Mn3Sr2As2O2 (#139), (100)-oriented surface, 3.9 Å film; vdW-DF; magnetization M 1.2 μB per atom
CuPd3Fe (#63), (100)-oriented surface, 3.9 Å film; PBEsol; magnetization M 0.9 μB per atom